CsNdCdTe3 (Cmcm) by the Wannier-Mott model (on r2SCAN's masses and permittivity) (remark: by the Wannier-Mott model) => binding energy of the lowest singlet exciton on G0W0's levels 0.092 eV
TlDyS2 (R-3m) by the Wannier-Mott model (on r2SCAN's masses and permittivity) (remark: by the Wannier-Mott model) => binding energy of the lowest singlet exciton on G0W0's levels 0.082 eV
Zr3WN6 (Ia-3) by the Wannier-Mott model (on r2SCAN's masses and permittivity) (remark: by the Wannier-Mott model) => binding energy of the lowest singlet exciton on G0W0's levels 0.0314 eV
MgZnS2 (P-4m2) by the Wannier-Mott model (on r2SCAN's masses and permittivity) (remark: by the Wannier-Mott model) => binding energy of the lowest singlet exciton on G0W0's levels 0.1087 eV